Q: What does HSE06 give for CuAgRb2Te2 [#187]?
A: The calculated bandgap energy is 1.3 eV.

Q: What does MS-B86bl give for TiRh4Zn2Al [P4/mmm]?
A: The average DOS within approximately ±0.4 eV of the Fermi level is 0.230 states/eV per atom.